DFT results

crystal, case, theory, remark, (+1/0) charge transition level above the VBM of amorphous La2O3 [eV], (+1/-1) charge transition level above the VBM of amorphous La2O3 [eV], (0/-1) charge transition level above the VBM of amorphous La2O3 [eV]
near-interface oxygen vacancy in a-La2O3/a-SiO2, "z = 6.1 Å into amorphous La2O3, with z = 0 at interface 1", HISS, one site in one model; the glass itself may hold the carrier; includes a wider rearrangement of the stack; the same calculation in HSE06 missed its lab check, 4.43, 4.45, 4.46